{"formula": "Ca2LaInSe3S", "sg": "Pm", "xc": "MS1", "remark": "doubtful: the gap is so narrow that the bands may be inverted", "electron effective mass [electron masses]": 0.58}
{"formula": "Ca2NbN3", "sg": "C2/c", "xc": "TPSS", "electron effective mass [electron masses]": 0.52}
{"formula": "Mg2Al3GaTe8", "sg": "C2", "xc": "hybrid DFT (HSE06)", "electron effective mass [electron masses]": 0.45}
{"formula": "LaY5N6", "sg": "C2/m", "xc": "r2SCAN+rVV10", "remark": "doubtful", "electron effective mass [electron masses]": 0.20}
{"formula": "CsKMg2Sb2", "sg": "P4mm", "xc": "BEEF-vdW", "electron effective mass [electron masses]": 0.14}
{"formula": "LaAgSeTe", "sg": "R-3m", "xc": "DFT (LDA)", "electron effective mass [electron masses]": 0.42}
{"formula": "Li2BrI", "sg": "Cm", "xc": "r2SCAN+D3(BJ)-ATM", "electron effective mass [electron masses]": 0.39}
{"formula": "InGa2Te2Se", "sg": "Cm", "case": "sheet, 1 monolayer", "xc": "r2SCAN+D3(BJ)", "electron effective mass [electron masses]": 0.42}
{"formula": "Sb4As2S3Se6", "sg": "P-1", "xc": "r2SCAN+D3(BJ)", "electron effective mass [electron masses]": 0.16}
{"formula": "AuCNS", "sg": "C2/c", "xc": "DFT-PBEsol", "electron effective mass [electron masses]": 0.46}
{"formula": "BeTl2SiTe4", "sg": "I-42m", "xc": "HISS+SOC", "electron effective mass [electron masses]": 0.40}
{"formula": "BaCaMg2P2H2", "sg": "Imma", "xc": "AM05", "electron effective mass [electron masses]": 0.35}
{"formula": "Rb2PoCl6", "sg": "I4/m", "xc": "BEEF-vdW", "electron effective mass [electron masses]": 0.85}
{"formula": "Rb2NiCl5", "sg": "I4mm", "xc": "DFT (r2SCAN)", "electron effective mass [electron masses]": 2.78}
{"formula": "CaLaAsSe", "sg": "R3m", "xc": "DFT (r2SCAN)", "electron effective mass [electron masses]": 0.36}
{"formula": "MgZnSiO4", "sg": "Cm", "xc": "DFT (r2SCAN)", "electron effective mass [electron masses]": 0.40}
{"formula": "Ac4Cu4O4SeS3", "sg": "I4mm", "xc": "DFT-PBEsol", "electron effective mass [electron masses]": 0.45}
{"formula": "InSiTe3", "sg": "P-31m", "case": "sheet, 1 monolayer", "xc": "rev-vdW-DF2", "electron effective mass [electron masses]": 0.34}
{"formula": "Sr4PbS5", "sg": "I4/mmm", "xc": "r2SCAN+rVV10", "electron effective mass [electron masses]": 0.23}
{"formula": "KLaHfZrO6", "sg": "Cm", "xc": "vdW-DF2", "electron effective mass [electron masses]": 0.57}
{"formula": "NaAgIn2Te4", "sg": "I-42m", "xc": "DFT (LDA)", "remark": "doubtful: the gap is so narrow that the bands may be inverted", "electron effective mass [electron masses]": 0.05}
{"formula": "Cs2CuMnI3Cl3", "sg": "Fmm2", "xc": "DFT (r2SCAN)", "electron effective mass [electron masses]": 0.99}
{"formula": "Bi2Sb2SeTe5", "sg": "P2/m", "xc": "r2SCAN+D4", "electron effective mass [electron masses]": 0.12}
{"formula": "AgZnAlTe3", "sg": "P1", "xc": "hybrid DFT (HSE06)", "electron effective mass [electron masses]": 0.14}